compound  method  remark  result
interface of AlxGa1−xN (x = 0.5625) with AlxGa1−xN (x = 0.1875), pseudomorphic on GaN(10−10)  HSE06+SOC  this method failed a lab check: barrier for holes  hole barrier from the first layer into the second -0.226 eV
NiPd in contact with a-HfO2  r²SCAN with HSE06 band edges  a learned potential made the glass; doubtful  hole barrier 3.246 eV
orthorhombic SiSe2(100) covered by rhombohedral Th3N4(0001)  r²SCAN+rVV10  -  work of separation 0.21 J/m²; shortest distance across 3.30 Å; interface dipole 0.26 eV
ScCo/Si(111) contact  DFT (r2SCAN)  -  interface energy -0.23 J/m²